Simulation summary

We ran RPBE//r²SCAN+rVV10 on the etch step (*O)2SiF2 + HF(g) + NH3(g) → (*O)SiF3 + *OH + NH3(g) (HF breaking the Si-O back bond, with NH3 as the proton's relay; once the site has reacted with 2 HF) on bare α-quartz SiO2(0001), closed by siloxane bridges (1.44 nm² cell) (remark: r2SCAN+rVV10 missed its lab check on barriers; a barrierless path may exist; a better way to the gas may need less; a higher saddle may lie on the way; the saddle covers only a later part of the step) and found that its overall barrier (largest rise from any state to a later one, desorption included) is 0.41 eV.
When outdiffusion of atomic oxygen at the aluminum/ruthenium-terminated RuAl(110) surface (the most weakly bound atom of an adsorbed layer of 5.3 O atoms/nm² (4 per cell), with the others left on the surface, from its most stable site 2.15 to 4.3 Å deep to that up to 2.15 Å deep) is calculated with BEEF-vdW on rescaled rev-vdW-DF2 geometries (remark: not checked against measurements), the overall barrier (without zero-point energy) is 1.09 eV.
When outward C migration at ferromagnetic Ni(111) (2.1 C atoms/nm², from its most stable site 2.15 to 4.3 Å deep to that up to 2.15 Å deep) is calculated with r²SCAN+rVV10 on rescaled rev-vdW-DF2 geometries (remark: the same calculation in rev-vdW-DF2 missed its lab check), the overall barrier (without zero-point energy) is 2.01 eV.
When migration of the O atom deeper into ScSi at its Sc-terminated (010) surface (axes c < a < b, 1.7 O atoms/nm², from its most stable site up to 2.15 Å deep to that 2.15 to 4.3 Å deep) is calculated with r²SCAN+rVV10 on rescaled rev-vdW-DF2 geometries (remark: not checked against measurements; run without spin, though it may be magnetic), the overall barrier (without zero-point energy) is 0.34 eV.
We ran r²SCAN+rVV10 on the ligand transfer F* + AlCl(CH3)2 → CH3* + AlFCl(CH3), which hands CH3 to a top Zr atom (originally bonded to 6 F; already with 1 CH3 in place of as many F) on β-ZrF₄ (100) surface (1.54 nm² cell) (remark: this method missed its lab check on barriers; a barrierless path may exist; a higher saddle may lie on the way; a lower path may exist; the barrier may be largely the molecule's release from another site; the product has a lower form) and found that its overall barrier (largest rise from any state to a later one, desorption included) is 2.69 eV.
We ran HSE06-D3(BJ)//r²SCAN+rVV10 on the reaction O-H* + O-HfBr3* → (O)2HfBr2* + HBr (later ligand exchange; following O-H* + HfBr4 → O-HfBr3* + HBr; the grafted Hf is bonded to two O and one OH of the surface) on hydroxylated monoclinic HfO₂(1̄11) with 2.3 terminal and 2.3 bridging OH/nm² (1.31 nm² cell) (remark: r2SCAN+rVV10 missed its lab check on barriers; a lower path may exist; other bonds change too; the path ends above the lowest product, and the step's own rise may be far lower; the saddle may be that of another motion) and found that its overall barrier (largest rise from any state to a later one, desorption included) is 2.63 eV.
When the reaction P(SiH3)3(g) + Cl* → P(SiH3)2* + SiH3Cl(g) (exchange with a surface group; the two bonds swap partners) at a surface Si atom on (001)-oriented silicon with a chemisorbed chlorine adlayer (2×1 reconstruction) (2.36 nm² cell) is calculated with HSE06-D3(BJ)//r²SCAN+rVV10 with a CCSD(T) cluster correction (remark: not checked against measurements; includes a rearrangement after desorption), the overall barrier (largest rise from any state to a later one, desorption included) is 1.37 eV.
We ran HSE06-D3(BJ)//r²SCAN+rVV10 on the etch step (*N)SiF3 + HF(g) + HF(g) → *NH + HF(g) + SiF4(g) (HF breaking the last Si-N back bond, with a second HF as the proton's relay; once the site has reacted with 2 HF) on amorphous Si3N4 with 4.3 NH2 and 4.3 NH per nm² (at the Si that starts bonded to F at 1.57, F at 1.58, F at 1.59 and N at 1.68 Å, whose 1.68 Å bond breaks, 1.16 nm² cell) (remark: r2SCAN+rVV10 missed its lab check on barriers; a barrierless path may exist; a better way to the gas may need less; a higher saddle may lie on the way; a proton is already shared or passed in the adsorbed state; its edge-sharing tetrahedra may be unusually reactive; one patch of a glass that a learned potential made; one site of one small amorphous model; the reference surface relaxed to a lower form; the saddle covers only a later part of the step; the surface is metastable, as it has a lower form) and found that its overall barrier (largest rise from any state to a later one, desorption included) is 1.28 eV.
We ran rev-vdW-DF2//r²SCAN+rVV10 on the ligand transfer F* + TiCl4 → Cl* + TiFCl3, which hands Cl to a top Al atom (originally bonded to 5 F; already with 1 Cl in place of as many F) on α-AlF₃(011̄2), 5c site (1.92 nm² cell) (remark: r2SCAN+rVV10 missed its lab check on barriers; a higher saddle may lie on the way; no saddle was found; other bonds change too; the barrier may be largely the molecule's release from another site; the ligand ends on another atom) and found that its overall barrier (largest rise from any state to a later one, desorption included) is 1.39 eV.
We ran r²SCAN+rVV10 on rescaled rev-vdW-DF2 geometries on outward nitrogen transport at the (101̄0)-oriented ruthenium surface (the most weakly bound atom of an adsorbed layer of 10.1 N atoms/nm² (7 per cell), with the others left on the surface, from its most stable site 2.15 to 4.3 Å deep to that up to 2.15 Å deep) (remark: not checked against measurements; the saddle leads to a state with another adatom moved) and found that its overall barrier (without zero-point energy) is 1.11 eV.
When the reaction O-H* + ZrCl4 → O-ZrCl3* + HCl (first ligand exchange) on hydroxylated β-Ga2O3(010), with 5.8 terminal OH and 5.8 bridging OH per nm² (1.37 nm² cell) is calculated with ωB97M-V//r²SCAN+rVV10 (remark: r2SCAN+rVV10 missed its lab check on barriers; other bonds change too; the path ends above the lowest product, and the step's own rise may be far lower), the overall barrier (largest rise from any state to a later one, desorption included) is 0.96 eV.
We ran RPBE on rescaled rev-vdW-DF2 geometries on outward diffusion of F at the Nb(110) surface (1.6 F atoms/nm², from its most stable site 2.15 to 4.3 Å deep to that up to 2.15 Å deep) (remark: not checked against measurements) and found that its overall barrier (without zero-point energy) is 0.80 eV.
When the reaction O-H* + SiH2Cl2 → O-SiH2Cl* + HCl (first ligand exchange) on OH-terminated α-Al₂O₃(0001) with a bridging-OH coverage of 15.3 per nm² (1.37 nm² cell) is calculated with ωB97M-V//r²SCAN+rVV10 (remark: r2SCAN+rVV10 missed its lab check on barriers; the path ends above the lowest product, and the step's own rise may be far lower), the overall barrier (largest rise from any state to a later one, desorption included) is 0.60 eV.
We ran rev-vdW-DF2 on H diffusion toward the bulk at the Rh(100) surface (the most weakly bound atom of an adsorbed layer of 15.5 H atoms/nm² (9 per cell), with the others left on the surface, from its most stable site up to 2.15 Å deep to that 2.15 to 4.3 Å deep) (remark: not checked against measurements) and found that its overall barrier (without zero-point energy) is 0.38 eV, its zero-point correction to the barrier is 0.08 eV and its rate prefactor (300 °C) is 6e+12 s⁻¹.
We ran BEEF-vdW on rescaled rev-vdW-DF2 geometries on migration of the N atom deeper into NiAl at its Al-terminated (100) surface (the most weakly bound atom of an adsorbed layer of 4.5 N atoms/nm² (3 per cell), with the others left on the surface, from its most stable site on the surface to that up to 2.15 Å deep) (remark: not checked against measurements) and found that its overall barrier (without zero-point energy) is 1.90 eV.
When the ligand transfer F* + Ga(CH3)3 → CH3* + GaF(CH3)2, which hands CH3 to a top Zr atom (originally bonded to 5 F and 3 O) on fluorinated (1̄11) facet of m-ZrO₂ carrying 18.0 F per square nanometre (1.33 nm² cell) is calculated with HSE06-D3(BJ)//r²SCAN+rVV10 (remark: r2SCAN+rVV10 missed its lab check on barriers; a lower path may exist; a more strongly bound state lies off this path; the starting site has a lower form; the surface is metastable, as it has a lower form), the overall barrier (largest rise from any state to a later one, desorption included) is 1.52 eV.
When the ligand transfer F* + HBr → Br* + HF, which hands Br to a top La atom (originally bonded to 9 F) on LaF₃(0001) surface (1.33 nm² cell) is calculated with rev-vdW-DF2//r²SCAN+rVV10 (remark: r2SCAN+rVV10 missed its lab check on barriers; a lower path may exist; a more strongly bound state lies off this path), the overall barrier (largest rise from any state to a later one, desorption included) is 0.47 eV.
We ran HSE06-D3(BJ)//r²SCAN+rVV10 on the ligand transfer F* + HI → I* + HF, which hands I to a top Zn atom (originally bonded to 4 F and 1 O) on fluorinated w-ZnO(101̄0) (11.9 F/nm²) (1.34 nm² cell) (remark: r2SCAN+rVV10 missed its lab check on barriers; a more strongly bound state lies off this path; the surface is metastable, as it has a lower form) and found that its overall barrier (largest rise from any state to a later one, desorption included) is 0.11 eV.
When P out-diffusion at Si-terminated NbSi₂(101̄2) (1.0 P atoms/nm², from its most stable site up to 2.15 Å deep to that on the surface) is calculated with rev-vdW-DF2 (remark: not checked against measurements; a host atom moved far off its site; metastable, as a structure with a displaced host atom lies over 1 eV lower; the saddle leads to a state with a displaced host atom), the overall barrier (without zero-point energy) is 0.01 eV, the zero-point correction to the barrier is -0.01 eV and the rate prefactor (300 °C) is 4.2e+12 s⁻¹.
We ran rev-vdW-DF2 on H in-diffusion at the ferromagnetic Co(0001) surface (the most weakly bound atom of an adsorbed layer of 10.5 H atoms/nm² (5 per cell), with the others left on the surface, from its most stable site up to 2.15 Å deep to that 2.15 to 4.3 Å deep) (remark: not checked against measurements) and found that its overall barrier (without zero-point energy) is 0.58 eV, its zero-point correction to the barrier is 0.01 eV and its rate prefactor (300 °C) is 9.6e+12 s⁻¹.
We ran ωB97M-V//r²SCAN+rVV10 on the ligand transfer F* + Ga(CH3)3 → CH3* + GaF(CH3)2, which hands CH3 to a top Al atom (originally bonded to 4 F and 2 O) on amorphous AlOF (1.39 nm² cell) (remark: r2SCAN+rVV10 missed its lab check on barriers; a higher saddle may lie on the way; a lower path may exist; a more strongly bound state lies off this path; one site of one small amorphous model; the barrier may be largely the molecule's release from another site; the ligand ends on another atom; the starting site has a lower form) and found that its overall barrier (largest rise from any state to a later one, desorption included) is 1.81 eV.
When F diffusion toward the bulk at the Mo(111) surface (the most weakly bound atom of an adsorbed layer of 5.8 F atoms/nm² (3 per cell), with the others left on the surface, from its most stable site up to 2.15 Å deep to that 2.15 to 4.3 Å deep) is calculated with rev-vdW-DF2 (remark: not checked against measurements), the overall barrier (without zero-point energy) is 0.39 eV, the zero-point correction to the barrier is 0 eV and the rate prefactor (300 °C) is 3.5e+12 s⁻¹.
When fluorine in-diffusion at the Mo/Si-terminated tetragonal MoSi₂(110) surface (1.9 F atoms/nm², from its most stable site on the surface to that 2.15 to 4.3 Å deep) is calculated with RPBE on rescaled rev-vdW-DF2 geometries (remark: not checked against measurements; the saddle leads to a state with a displaced host atom), the overall barrier (without zero-point energy) is 5.78 eV.
When O diffusion into the Si-terminated C49-TiSi₂(021) surface (axes a < c < b, 1.2 O atoms/nm², from its most stable site up to 2.37 Å deep to that 2.37 to 4.73 Å deep) is calculated with rev-vdW-DF2 (remark: not checked against measurements; the real surface would probably be partly covered by its own adatoms; metastable, as a structure with a displaced host atom lies lower), the overall barrier (without zero-point energy) is 1.06 eV, the zero-point correction to the barrier is -0.01 eV and the rate prefactor (300 °C) is 6.1e+12 s⁻¹.